Computed values

formula	system	method	remark	result
scission of surface-bound Al(CH3)Cl into surface-bound AlCl and CH3 on the Al/Ni termination of NiAl(110)	-	r²SCAN+rVV10//rev-vdW-DF2	the same calculation in rev-vdW-DF2 missed its lab check	forward barrier Ea,fwd, referenced to the adsorbed reactant 0.73 eV
gas-phase dissociative electron attachment e⁻ + AlMe3(NHMe2) → AlMe3⁻ + HNMe2	-	PBE0-D3(BJ)//ωB97X-D3(BJ)	not checked against measurements	thermodynamic energy threshold E_thr at 0 K 1.16 eV
a-In-Zn-O (cation ratio In:Zn = 1:3)	Zn atom (bonded to 4 O; 3.64 Å from the defect) at an O vacancy (charge +2; the missing O was bonded to 2 In and 2 Zn; nearest metals In at 1.6 Å, Zn at 2.8 Å, In at 2.8 Å, Zn at 3.2 Å and Zn at 3.2 Å)	DFT-r2SCAN	such values missed their lab check; a learned potential made the glass; includes a lasting rearrangement of the glass	⁶⁷Zn quadrupole coupling C_Q (eQV_zz/h) 21.5 MHz; EFG asymmetry parameter η 0.76
one Ti atom on free-standing monolayer 1T-HfS2 with two S vacancies, one in each face and as close as they can be	-	RPBE on r²SCAN+rVV10 geometries	the same calculation in r2SCAN+rVV10 missed its lab check; the highest hop lies on one face, not in the crossing	penetration transition-state energy vs. free atom -2.59 eV; transition-state energy for passing through the sheet, relative to an adatom on the pristine sheet 1.48 eV